First-principles data

* m-hafnium dioxide, C at the O position, on the O site with 3 Hf neighbours at a mean 2.08 Å, net spin 0 μB at charge +2 and 1 μB at charge +1, in a metastable form at charge +2: DD-r²SCAN (remark: one charge is never the lowest (negative U); the spin is unsure; a lower electronic state was found; such values missed their lab check) emission linewidth at 0 K for electron capture by the +2 charge state 0.56 eV